formula	symmetry	theory	remark	incompressibility [GPa]
TaIr₂Cu	I4/mmm, #139	DFT (PBEsol)	-	291
Sc2O2Te	P-3m1	DFT (PBEsol)	-	120
Ag2GaAlO4	I-4	PET-OMat-S+D3(BJ) (machine-learned potential)	doubtful: the cell is unstable against strain in DFT	111
Be4Se3O	P-43m	AM05	-	95
In₂Ga₄P₃As₃	P3m1, #156	DFT (PBEsol)	-	69
In2Al5As6P	R3m	PET-OMAD-S (machine-learned potential)	-	64
AgNi₂Ga	P4/mmm, #123	HSE06 hybrid DFT	-	154
NbWPd₂	Pmmm, #47	DFT (PBEsol)	-	246
NbMoNiAl	F4̄3m, #216	DFT (PBEsol)	-	191
MgCdHg₂S₄	Pm, #6	MACE-MPA-0 (machine-learned potential)	-	50
PdAuZn	Cm, #8	PET-OMat-S (machine-learned potential)	-	134
Ca2IrH5	I4mm	DFT (PBEsol)	-	55
Nb3Ru2Mo2	R-3m	DFT (PBEsol)	-	248
KScS2	P-3m1	DFT-LDA	-	62
Mg2Sc2Cd3Zn	P-4m2	DFT (PBEsol)	-	68
Nb₂Pt₃	Immm, #71	HSE06 hybrid DFT	-	259